DFT results

Q: What does r²SCAN+rVV10 give for a substitutional Si impurity at the Sb site in SbAs₃Te₆ [P2₁/m] (site fraction 1/4) (remark: doubtful: it includes the strain energy of another functional's geometry)?
A: The substitution energy is 0.88 eV.

Q: What does HISS+SOC give for the (010) face of yttrium scandium telluride YScTe₃ [P2₁/m] (thickness t = 6.3 Å)?
A: The ionization energy is 5.56 eV.

Q: What does DFT (LDA) give for neutral interstitial O in ordered ZnIn₁.₅Al₀.₅O₄ [R3̄m] (supercell size: 28 atoms, reference: pure elements) (remark: doubtful: it includes the strain energy of another functional's geometry)?
A: The formation energy is 1.13 eV.

Q: What does DFT-HSE06 give for a substitutional Pd impurity at the Al site in D019 trititanium aluminide (site fraction 1/6) (remark: doubtful: it includes the strain energy of another functional's geometry)?
A: The substitution energy is 0.75 eV.

Q: What does GFN1-xTB (tight binding) give for NbMoWSe6 [Cm]?
A: The average volume per atom is 18.4 Å³/atom.

Q: What does DFT-r2SCAN give for Ca substituting for Y (site 1 of 3) in Y3Sc2InN6 [C2] (1 in 9)?
A: The lattice parameter a is 5.839 Å, the cell parameter along the b axis is 10.03 Å, the c is 5.796 Å, the average nearest-neighbor distance at the 6-coordinate dopant site is 2.436 Å and the atomic volume change ΔΩ/Ω_0 is -0.001 %.

Task: estimate the MACE-MPA-0 (machine-learned potential) result for a neutral missing N atom (next to 3 Nb and 3 W) in titanium niobium tungsten nitride TiNbWN₃ [P3m1] (supercell size: 24 atoms, reference: pure elements).
Answer: formation energy 2.51 eV

Q: What does vdW-DF-C09 give for the indium gallium aluminum arsenide In₄GaAl₂As₇ [P1]?
A: The calculated widest gap in the density of states around E_F is 0.377 eV and the calculated electronic gap between occupied and empty levels is 0.377 eV.

Task: estimate the GW (G0W0@HSE06) result for a substitutional Sb impurity at the Zn site (site 3 of 3) in magnesium mercury zinc sulfide Mg₂HgZn₃S₆ [Cm] (site fraction 1/9) (remark: doubtful).
Answer: calculated widest gap in the density of states around E_F 1.549 eV

Q: What does SevenNet-0 (machine-learned potential) give for the (101̄0) face of Sc-Pd-Sn compound ScPd₆Sn₂ [P6̄2m] (thickness t = 19.4 Å)?
A: The surface energy is 1.00 J m-2.

Q: What does DFT (LDA) give for HfSnGeSiO8 [Imm2]?
A: The electron band mass is 0.30 m_e.

Task: estimate the r²SCAN+D3(BJ)-ATM result for a substitutional vanadium impurity at the Nb site in ilmenite LN (site fraction 1/8).
Answer: substitution energy 1.32 eV